Simulation summary

formula & space group & theory & remark & energy of mixing from CsF and KF in the Fm-3m structure [meV/atom] \\
\hline
tetragonal ordered Cs₀.₅K₀.₅F & P4/mmm & DFT-r2SCAN & doubtful: the cell and its end members may not have kept one structure & 63.75 \\